Within binary-encounter-Bethe (BEB) theory on Hartree-Fock orbitals with an ωB97M-V threshold, gaseous i-C3F7CN (name: heptafluoroisobutyronitrile) (remark: not checked against measurements) is found to have an electron energy at the peak of the ionisation cross section of 121 eV.
Within binary-encounter-Bethe (BEB) theory on Hartree-Fock orbitals with an ωB97M-V threshold, gaseous HtBu-amd (name: N,N'-di-tert-butylacetamidine) (remark: not checked against measurements) is found to have an electron energy at the peak of the ionisation cross section of 76 eV.
gaseous CH3C≡CH (name: propyne) was studied in binary-encounter-Bethe (BEB) theory on Hartree-Fock orbitals with an ωB97M-V threshold (remark: not checked against measurements), where its electron energy at the peak of the ionisation cross section equals 72 eV.
gaseous HCOCl (name: formyl chloride) was studied in binary-encounter-Bethe (BEB) theory on Hartree-Fock orbitals with an ωB97M-V threshold (remark: not checked against measurements), where its electron energy at the peak of the ionisation cross section equals 84 eV.
gaseous CHFCl2 (name: dichlorofluoromethane) was studied in binary-encounter-Bethe (BEB) theory on Hartree-Fock orbitals with an ωB97M-V threshold (remark: not checked against measurements), where its electron energy at the peak of the ionisation cross section equals 82 eV.
gaseous CHF2OCH3 (name: difluoromethyl methyl ether) was studied in binary-encounter-Bethe (BEB) theory on Hartree-Fock orbitals with an ωB97M-V threshold (remark: not checked against measurements), where its electron energy at the peak of the ionisation cross section equals 104 eV.
gaseous CH2FCHF (name: 1,2-difluoroethyl radical) was studied in binary-encounter-Bethe (BEB) theory on Hartree-Fock orbitals with an ωB97M-V threshold (remark: not checked against measurements), where its electron energy at the peak of the ionisation cross section equals 102 eV.
Within binary-encounter-Bethe (BEB) theory on Hartree-Fock orbitals with an ωB97M-V threshold, gaseous SnF2Cl2 (name: dichlorodifluorotin) (remark: not checked against measurements) is found to have an electron energy at the peak of the ionisation cross section of 86 eV.
gaseous nPr (name: propyl radical) was studied in binary-encounter-Bethe (BEB) theory on Hartree-Fock orbitals with an ωB97M-V threshold (remark: not checked against measurements), where its electron energy at the peak of the ionisation cross section equals 74 eV.
gaseous HOCH2CH2OH (name: ethylene glycol) was studied in binary-encounter-Bethe (BEB) theory on Hartree-Fock orbitals with an ωB97M-V threshold (remark: not checked against measurements), where its electron energy at the peak of the ionisation cross section equals 89 eV.
Within binary-encounter-Bethe (BEB) theory on Hartree-Fock orbitals with an ωB97M-V threshold, gaseous SCl2 (name: sulfur dichloride) (remark: not checked against measurements) is found to have an electron energy at the peak of the ionisation cross section of 69 eV.
gaseous 4-ClC6H4NH2 (name: 4-chloroaniline) was studied in binary-encounter-Bethe (BEB) theory on Hartree-Fock orbitals with an ωB97M-V threshold (remark: not checked against measurements), where its electron energy at the peak of the ionisation cross section equals 74 eV.